## bare GaAs(001)-β2(2×4), reaction SiH4(g) → SiH3* + H* (dissociative adsorption; SiH3 goes to the As atom and H to the Ga atom) at a threefold atom at the trench's edge and the dimer atom that it bears (bare Ga and bare As), periodic surface cell, 2.55 nm²
r²SCAN+rVV10 results
new Si-As bond length in the product: 2.34 Å
new H-Ga bond length in the product: 1.55 Å